When tetragonal AlAcSrO₄ (#107) is calculated with SevenNet-0+D3(BJ) (machine-learned potential), the wavenumber of the lowest-lying optical phonon at the Brillouin zone centre (negative if imaginary) is 106.6 1/cm.
We ran r²SCAN+rVV10 on Mn2CdGe (I4mm) (remark: doubtful: the cells may be in different spin or electronic states, so their differences needn't come from the stated change) and found that its mean atomic volume is 15 Å^3/atom.